Calculated properties

monoclinic C2ZnN2S2 (C2/m, #12), at a pressure of 0.5 GPa
functional: r2SCAN+D3(BJ)
computed band gap: 1.72 eV

tetragonal Ti5Te4 (I4/m, #87)
functional: DFT-PBEsol
DOS within ~0.2 eV of EF: 0.740 states/eV per atom

SnGe3Se3Te (Pm), +3.38% shear strain between [010] and [100]
functional: GW (G0W0@PBE)
computed band gap: 0.71 eV

tetragonal Ni5CdP (P4/mmm, #123)
functional: DFT (LDA)
DOS within ~0.2 eV of EF: 0.746 states/eV per atom

orthorhombic ordered Ge0.25Si0.75 (Pmmn, #59)
functional: HSE03
computed smallest direct gap: 1.128 eV

rhombohedral Hf3Co8Au (R3m, #160)
functional: DFT-PBEsol
atomic volume: 12.8 Å³/atom

orthorhombic Fe2Rh5Si (Pbam, #55)
functional: DFT-PBEsol
remark: without LO-TO splitting
maximum zone-center phonon frequency (no LO-TO splitting): 361 1/cm

orthorhombic Ba3ZnO4 (Amm2, #38)
functional: DFT-HSE06
formation energy: -2.19 eV per atom

Hf3Zn5 (Pmmm)
functional: DFT-PBEsol
formation energy: -0.18 eV per atom

monoclinic La4Y2Ge3Se3 (C2/m, #12)
functional: PET-OMat-S (machine-learned potential)
compression modulus: 60 GPa

tetragonal La2Ni2SnSiAs2 (P4mm, #99)
functional: HISS+SOC
DOS within ~0.2 eV of EF: 0.412 states/eV per atom

tetragonal CrRh4NiGa2 (P4/mmm, #123)
functional: DFT-r2SCAN
DOS within ~0.2 eV of EF: 0.894 states/eV per atom
electron spin polarization in an energy window around EF: -9.50 %
largest local magnetic moment (spin contribution): 2.892 μ_B

orthorhombic CaCoRh4P2 (Immm, #71)
functional: DFT-PBEsol
DOS within ~0.2 eV of EF: 0.604 states/eV per atom

tetragonal HfTiNbSn (P4mm, #99), (001) plane strained biaxially by -1.6%
functional: DFT-r2SCAN
atomic volume: 19.2 Å³/atom

MoMnFeAl (F-43m)
functional: vdW-DF-C09
computed band gap: 0.00 eV

tetragonal Cs2CdTiO4 (I-4, #82)
functional: MACE-MPA-0 (machine-learned potential)
single-crystal elastic constant C44: 0.99 GPa
Poisson's ratio (Voigt–Reuss–Hill average): 0.432
longitudinal acoustic velocity (polycrystalline average): 3.044 km/s
polycrystalline transverse sound velocity: 1.056 km/s
θD from the mean sound velocity: 128.8 K